Formula, Symmetry, Case, Functional, Remark, Surface energy [J/m2]
hexagonal Au1 Ga1 Sn1, P6̄m2, (101̄2) facet, DFT-r2SCAN, -, 0.5
monoclinic Sn6 Te5, C2/m, (2 2 1̄) facet, r²SCAN+rVV10, perhaps lowered by a distortion, 0.2
LaHg2, P6/mmm, (10-12) surface, DFT-r2SCAN, perhaps lowered by a distortion, 0.8
Hf2Au, I4/mmm, (105) surface, DFT-r2SCAN, -, 1.9
AgIn2AsS2, Cc, (33-1) surface, DFT-r2SCAN, -, 0.5
double perovskite Ba₂YbNbO₆, -, (2 1 0) facet, DFT-r2SCAN, -, 1.3
orthorhombic In1 O1 Sc2, Cmcm, (0 0 1) facet, DFT-r2SCAN, -, 1.3
Heusler Fe₂VSi, -, (1 1 0) facet, DFT-r2SCAN, -, 2.4
rhombohedral ordered Hg₀.₂Zn₀.₈Se, R3m, (112̄3) facet, r²SCAN+rVV10, -, 0.5
hexagonal Au7 Ba2 In12, P6̄, (213̄1) facet, DFT-r2SCAN, -, 0.6
cubic Nb4 O12 Sr3, Im3̄m, (4 1 1) facet, DFT-r2SCAN, -, 1.4
La2Fe2Se5, Cmc21, (010) surface, DFT-r2SCAN, -, 0.4
hexagonal Co1 Ga2 Zr6, P6̄2m, (112̄1) facet, DFT-r2SCAN, -, 1.8
tetragonal As2 Ni2 Pr1, P4/nmm, "(1 1 2) facet, NSP calculation", DFT-r2SCAN, -, 1.0
cubic Be3 Fe1, Pm3̄m, (1 1 0) facet, DFT-r2SCAN, -, 3.0
tetragonal La1 Pd4 Sb2, P4₂/mnm, (2 2 1) facet, DFT-r2SCAN, -, 1.0